Calculated properties

Compound; Symmetry; System; Method; Remark; Result
MgZrNi2; Fm-3m; +1.5% shear strain between [001] and [110]; PET-MAD-S 1.6 (machine-learned potential); -; "strain energy per atom 0.512 meV/atom; σ_shear 0.756 GPa"
Zn3WN4; I-42m; -3% equibiaxial strain in (100), other strain components zero; r²SCAN; doubtful: two programs disagree under PBEsol; strain energy per atom 26.63 meV/atom